{"compound": "ErZnTl", "space_group": "#194", "system": "(11-21) surface, a half-occupied layer of Er termination above ZnTl", "method": "r2SCAN meta-GGA", "workfunction [eV]": 3.9}
{"compound": "monoclinic ZnAs2", "system": "substitutional S on the As site, 4e position (0.07, 0.74, 0.89), grown under conditions most conducive to this defect", "method": "r2SCAN with HSE06 band edges", "energy of formation for net charge +1 with the electron chemical potential at the VBM [eV]": 1.09, "energy of formation for net charge -1 with the electron chemical potential at the VBM [eV]": 2.43}
{"compound": "Sr2Bi2O5", "space_group": "#11", "system": "substitutional N on the O site, on the 2e position, fractional coordinates 0.52, 0.25, 0.75", "method": "r2SCAN with HSE06 band edges", "zero-phonon line energy E_ZPL for capture of an electron by the defect with charge 0 [eV]": 1.87, "E_rel (e⁻ capture at q = 0) [eV]": 0.65, "average phonon energy ⟨ħω⟩ for electron trapping at a defect of charge 0 [meV]": 38, "lower bound on the Huang–Rhys factor S for electron capture in charge state 0": 17.0, "classical ΔEb for nonradiative electron capture at charge 0 [eV]": 0.57, "emission peak energy for radiative electron capture in charge state 0 [eV]": 1.22}
{"compound": "RbSb2(PO4)(SO4)2", "space_group": "P-1", "system": "(011) surface, ending in Rb over O, from the bulk band edges", "method": "HSE06 hybrid DFT", "ionisation energy [eV]": 6.6}
{"compound": "NpI3", "space_group": "#63", "system": "(001) surface, I termination above NpI, I and I, from the bulk band edges", "method": "r2SCAN+rVV10", "E_vac − E_CBM [eV]": 4.3}
{"compound": "Sc4SiSe3", "space_group": "#139", "system": "(001) surface, Sc termination above 2 Se and, on the other side, Sc2SiSe termination above Sc", "method": "r2SCAN meta-GGA", "surface energy γ̄ (mean of top and bottom surfaces) [J/m2]": 0.67, "mean direction-averaged surface stress (tensile positive) [N/m]": 1.6}
{"compound": "Li8SiO6", "space_group": "#185", "system": "(21-30) surface, LiO (out of Li2O) termination above LiO (out of Li2O), Li (out of Li2O), Li3O3, Li (out of Li2O) and Li", "method": "r2SCAN meta-GGA", "surface energy per unit area [J/m2]": 1.0}
{"compound": "VB3", "space_group": "#166", "system": "(10-14) surface, B termination above V, B and B", "method": "r2SCAN meta-GGA", "workfunction [eV]": 5.3}
{"compound": "NpAsSe", "space_group": "#11", "method": "r2SCAN meta-GGA", "closest As–As contact distance [Å]": 2.60, "Np–Se nearest-neighbor distance [Å]": 2.95}
{"compound": "anatase TiO2", "space_group": "I41/amd", "system": "Mg on Ti's site next to interstitial H", "method": "HSE06 hybrid DFT", "magnetic moment (q = -1) [Bohr magnetons]": 0}
{"compound": "ordered Mg0.75Cd0.25Te", "space_group": "#215", "system": "interstitial Te diffusion, path: the easiest that leads in all three directions", "method": "r2SCAN+rVV10 on a learned potential's paths", "3D migration barrier [eV]": 0.34}
{"compound": "La2PS", "space_group": "#123", "system": "(110) surface, La2PS termination above La2PS", "method": "r2SCAN+rVV10", "out-of-plane displacement of outer lanthanum atoms (positive away from the slab centre) [Å]": -0.12, "out-of-plane displacement of outer sulfur atoms (positive away from the slab centre) [Å]": -0.01, "out-of-plane displacement of outer phosphorus atoms (positive away from the slab centre) [Å]": 0.06}
{"compound": "La3AgSiS7", "space_group": "#173", "system": "H interstitial defect", "method": "r2SCAN with HSE06 band edges", "(+1/-1) thermodynamic transition level above the valence band edge [eV]": 1.60, "(+1/-1) thermodynamic transition level below the conduction band edge [eV]": 1.20}
{"compound": "Tl3PS4", "space_group": "#62", "system": "(001) surface, S termination above 2 Tl", "method": "r2SCAN+rVV10", "calculated surface bandgap Eg [eV]": 2.20}
{"compound": "Bi3In5S12", "space_group": "#12", "system": "S self-interstitial", "method": "r2SCAN with HSE06 band edges", "remark": "further charges may be stable", "(+5/+4) thermodynamic transition level above the valence band edge [eV]": 0.38, "(+5/+4) thermodynamic transition level below the conduction band edge [eV]": 1.71, "(+4/+2) thermodynamic transition level above the valence band edge [eV]": 0.74, "(+4/+2) thermodynamic transition level below the conduction band edge [eV]": 1.35, "(+2/0) thermodynamic transition level above the valence band edge [eV]": 1.39, "(+2/0) thermodynamic transition level below the conduction band edge [eV]": 0.70}
{"compound": "SrCaNF", "space_group": "R3m", "system": "O on F's site", "method": "r2SCAN with HSE06 band edges", "remark": "further charges may be stable", "(0/-1) thermodynamic transition level above the valence band edge [eV]": 0.66, "(0/-1) thermodynamic transition level below the conduction band edge [eV]": 2.19}